{"formula": "Ta5Ge3 (tantalum germanide)", "sg": "No. 140", "case": "(110) surface plane, outermost layer half a layer of Ge, subsurface 2 Ta", "xc": "DFT (r2SCAN)", "vacuum work function [eV]": 4.64}
{"formula": "EuPdTl2", "sg": "Cmcm", "case": "(100) surface, ending in EuPdTl2 over EuPdTl2", "xc": "DFT (r2SCAN)", "vacuum work function [eV]": 3.49}
{"formula": "intermetallic TbPt4In", "sg": "No. 216", "case": "(111) surface plane, outermost layer 3 Pt, subsurface Tb", "xc": "DFT (r2SCAN)", "vacuum work function [eV]": 5.23}
{"formula": "YPd5As (yttrium palladium arsenide)", "sg": "No. 123", "case": "(101) surface plane, outermost layer Pd, subsurface Pd and Pd", "xc": "DFT (r2SCAN)", "vacuum work function [eV]": 4.27}
{"formula": "YTaN2 (yttrium tantalum nitride)", "sg": "No. 62", "case": "(100) surface plane, outermost layer YTa, subsurface N", "xc": "DFT (r2SCAN)", "vacuum work function [eV]": 3.80}
{"formula": "intermetallic LaMg3Rh", "sg": "No. 11", "case": "(010) surface plane, outermost layer 2 Mg, subsurface LaMgRh", "xc": "DFT (r2SCAN)", "vacuum work function [eV]": 3.45}
{"formula": "thiospinel CuIr2S4", "sg": "Fd-3m", "case": "(110) surface, ending in CuIrS2 over S", "xc": "DFT (r2SCAN)", "vacuum work function [eV]": 5.32}
{"formula": "Ni5Pt3", "sg": "Cmmm", "case": "(221) surface, ending in Ni5Pt3 over Ni5Pt3", "xc": "DFT (r2SCAN)", "vacuum work function [eV]": 4.97}
{"formula": "Cr4GeTe8", "sg": "No. 216", "case": "(111) surface plane, outermost layer Ge, subsurface 4 Te", "xc": "r2SCAN+rVV10", "vacuum work function [eV]": 5.41}
{"formula": "delafossite CuEuO2", "case": "(10-11) surface plane, outermost layer half a layer of Eu, subsurface O", "xc": "DFT (r2SCAN)", "vacuum work function [eV]": 2.25}
{"formula": "V4C3 (vanadium carbide)", "sg": "No. 65", "case": "(010) surface plane, outermost layer V2C, subsurface V2C2", "xc": "DFT (r2SCAN)", "vacuum work function [eV]": 4.40}
{"formula": "L12 Pb3Na", "case": "(110) surface plane, outermost layer 2 Pb, subsurface NaPb", "xc": "DFT (r2SCAN)", "vacuum work function [eV]": 3.89}
{"formula": "intermetallic YbPdIn2", "sg": "No. 63", "case": "(010) surface plane, outermost layer Yb, subsurface 2 In", "xc": "DFT (r2SCAN)", "vacuum work function [eV]": 3.21}
{"formula": "Y6Bi2SbTe3", "sg": "C2/m", "case": "(001) surface, ending in half a plane of Y over Te and Y", "xc": "r2SCAN+rVV10", "vacuum work function [eV]": 3.22}
{"formula": "BaPd2Bi2", "sg": "P21/m", "case": "(001) surface, ending in half a plane of Ba over Pd", "xc": "r2SCAN+rVV10", "vacuum work function [eV]": 1.82}
{"formula": "SrPt3Al2", "sg": "P6/mmm", "case": "(10-10) surface, ending in SrPt over Al", "xc": "DFT (r2SCAN)", "vacuum work function [eV]": 3.57}
{"formula": "Hf2NbSb (hafnium niobium antimonide)", "sg": "No. 123", "case": "(101) surface plane, outermost layer Nb, subsurface Hf", "xc": "DFT (r2SCAN)", "vacuum work function [eV]": 3.58}
{"formula": "intermetallic Pd3Pt2Ag", "sg": "No. 123", "case": "(100) surface plane, outermost layer half a layer of Pd, subsurface Pt2Ag", "xc": "DFT (r2SCAN)", "vacuum work function [eV]": 4.82}
{"formula": "Hf2Ta2C3 (hafnium tantalum carbide)", "sg": "No. 12", "case": "(100) surface plane, outermost layer C, subsurface Hf", "xc": "DFT (r2SCAN)", "vacuum work function [eV]": 5.82}
{"formula": "Sr2NiO4 (strontium nickel oxide)", "sg": "No. 227", "case": "(210) surface plane, outermost layer Ni, subsurface O", "xc": "DFT (r2SCAN)", "vacuum work function [eV]": 4.04}
{"formula": "LaRu2RhB2 (lanthanum ruthenium rhodium boride)", "sg": "No. 65", "case": "(110) surface plane, outermost layer B, subsurface RuRh", "xc": "DFT (r2SCAN)", "vacuum work function [eV]": 5.28}
{"formula": "low-temperature Ir2LaSi2", "case": "(103) surface plane, outermost layer Ir, subsurface Si", "xc": "DFT (r2SCAN)", "vacuum work function [eV]": 3.82}
{"formula": "TbCo2Si2 (terbium cobalt silicide)", "sg": "No. 139", "case": "(103) surface plane, outermost layer Co, subsurface Si", "xc": "DFT (r2SCAN)", "vacuum work function [eV]": 4.12}
{"formula": "copper disulphide", "sg": "No. 58", "case": "(010) surface plane, outermost layer S, subsurface Cu", "xc": "DFT (r2SCAN)", "vacuum work function [eV]": 5.30}